Computed values

crystal  symmetry  case  theory  remark  result
TlCuBiCl₆ (thallium copper bismuth chloride)  C2  (100) face, 13.8 Å thick film  GAM  -  largest local spin magnetic moment μ_spin 0.458 μ_B
Cs₂NbSBr₅  I4mm  phosphorus at the sulfur position, 1 out of 4  HSE06  doubtful  computed widest band gap in the vicinity of the Fermi level 1.060 eV
Sr₂TeBr₂(112̄0) slab  P3̄m1  4.7 Å thick film  WC  -  CBM depth below vacuum 2.29 eV
AuAgCuIn  P3m1  -  SevenNet-0 (machine-learned potential)  -  bulk modulus B 83 GPa
Na4MoN2S2  P-1  -  PBEsol  -  formation energy -0.71 eV atom⁻¹
pyrochlore La₂Zr₂O₇  -  iron at the zirconium position, 1 out of 8  r2SCAN+rVV10  -  computed energy of the lowest unoccupied state relative to the highest occupied state 0.388 eV
CaMg₄Ir intermetallic  Pmma  -  HISS  -  electronic density of states near the Fermi level (within about 0.4 eV) 0.402 states/eV per atom
CsRbAu₂S₄ (cesium rubidium gold sulfide)  P4/m  -  r2SCAN+rVV10  -  formation energy -0.76 eV atom⁻¹
ScRhPtIn intermetallic  -  thin film exposing the (100) face, roughly 11 Å in thickness, outermost In sites occupied by Ga  PBEsol  -  electronic density of states near the Fermi level (within about 0.2 eV) 0.444 states/eV per atom
AuSbTe(110) slab  C2/c  8.4 Å thick film  HSE06  -  surface energy per unit area 0.14 J m-2
CuH₃NCl  I2₁3  neutral chlorine vacancy, supercell size: 48 atoms, reference: pure elements  PBEsol+D3(BJ)  doubtful: it includes the strain energy of another functional's geometry  energy of formation 4.22 eV
La₃Pt₂NiIn₃ intermetallic  P6̄2m  (101̄0) face, 6.6 Å thick film  r2SCAN+rVV10  -  workfunction 2.67 eV
RuNi₂Ga₃ intermetallic  P4/mmm  -  r²SCAN  -  atomic volume 12.5 Å^3/atom
SrHOBr(010) slab  C2/m  8.5 Å thick film  PBEsol  -  ionization potential (IP) 5.93 eV
Ag₂B₂SSe₃(100) slab  C2  4.5 Å thick film  HSE06  -  mean NN distance 2.078 Å; z_max − z_min of the slab's atomic positions 5.044 Å; minimum distance between any two atoms 1.871 Å
BaPdGa₆ intermetallic  P4/mmm  indium at the palladium position, 1 out of 4  r2SCAN-L  doubtful: it includes the strain energy of another functional's geometry  substitution energy E_sub 1.57 eV
MgTaRh₂ intermetallic  P4/mmm  (110) face, 6.4 Å thick film  HSE06  -  electronic density of states near the Fermi level (within about 0.2 eV) 0.585 states/eV per atom
Hf2N  Pnnm  -  r²SCAN  -  atomic volume 15.3 Å^3/atom
wolframite-type ZnWO₄  -  gallium at the tungsten position, 12.5% Ga doping  r²SCAN  -  lattice constant a 4.654 Å; b-axis lattice constant 5.731 Å; c 4.936 Å; mean dopant–neighbour distance over the 6 closest atoms 1.978 Å; relative change in mean atomic volume 0.132 %
SrSiV₂O₈  P3̄  -  LDA+U  -  c33 130.7 GPa; c44 56.75 GPa; ν_VRH 0.149; longitudinal sound velocity vl (polycrystalline) 5.070 km/s; transverse wave speed cT in a polycrystalline solid 3.256 km/s; θD from elastic constants 463.4 K
Ni3Si  Pm-3m  Li substituting for Ni, 1 in 24  r2SCAN+rVV10  -  substitution energy E_sub 0.40 eV
RbSrCl₂Br(101) slab  P4/mbm  4.7 Å thick film  GW (G0W0@r2SCAN)  -  computed minimum direct band gap 7.842 eV
RuSi₄P₄  P1  lead at the silicon position (site 2 of 4), 1 out of 16  PET-OMat-S+D3(BJ) (machine-learned potential)  -  substitution energy E_sub 1.96 eV
CaLa₂Ni₄Ga₂ intermetallic  C2/m  (010) face, 6.2 Å thick film  r²SCAN  -  workfunction 2.99 eV